Calculated properties

* PbAl<sub>2</sub>S<sub>4</sub> (space group No. 66): PBEsol electron band mass 0.51 m0
* PdCo<sub>2</sub>RuGe<sub>2</sub> (space group No. 187): PBEsol net magnetization 0.3 Bohr magnetons per atom
* BiSbTe<sub>3</sub> (space group No. 160): PET-MAD-S 1.6+D3(BJ) (machine-learned potential) lowest q = 0 optical phonon frequency ν<sub>opt</sub> (minus sign if imaginary) 43.94 cm^-1
* MoSe<sub>2</sub>, two-dimensional structure, uniaxially strained by +0.5% along a shortest lattice vector: PET-MAD-S 1.6 (machine-learned potential) energy difference ΔE with respect to the unstrained lattice 0.223 meV/atom, uniaxial stress as force per unit width (positive for tension) 0.465 N/m
* ZrSeTe (space group No. 156): r2SCAN+rVV10 mean density of states in a window of roughly ±0.2 eV centred on E<sub>F</sub> 0.187 states/eV per atom, Fermi-surface average of v<sub>F</sub> 4.027 10⁵ m/s
* AgAu3S2 (space group C2/m): HSE06@PBE theoretical VBM–CBM gap 1.0 eV
* TiO<sub>2</sub> (space group No. 154), under biaxial strain of +0.75% in the (0001) plane: PBEsol perpendicular strain ε<sub>⊥</sub> along the (0001) normal -0.999 %
* Sr<sub>2</sub>ZrNbO<sub>6</sub> (space group No. 123): PBEsol cell length a 4.074 Å, cell parameter along the c axis 8.164 Å, density 5.581 g/cc, average distance from each atom to its closest neighbor 2.193 Å
* AgScF4 (space group R-3m): SevenNet-0 (machine-learned potential) compression modulus 73 GPa
* ZrTaB<sub>2</sub> (space group No. 123): MACE-MPA-0 (machine-learned potential) stiffness matrix element C44 99.84 GPa, Poisson's ratio (Voigt–Reuss–Hill average) 0.254, longitudinal sound velocity v<sub>l</sub> (polycrystalline) 6.605 km/s, transverse wave speed c<sub>T</sub> in a polycrystalline solid 3.791 km/s, Debye temperature from elastic constants 527.8 K
* InGa<sub>2</sub>AlAs<sub>4</sub> (space group No. 6): r2SCAN theoretical direct gap E<sub>g</sub>,dir 1.036 eV
* Ti<sub>2</sub>Co<sub>3</sub>Al<sub>3</sub> (space group No. 115), +1.5% (001) biaxial strain, out-of-plane dimension fixed: PET-OMat-S (machine-learned potential) energy difference ΔE with respect to the unstrained lattice 5.512 meV/atom, direction-averaged in-plane stress σ<sub>ip</sub> (positive for tension) 4.273 GPa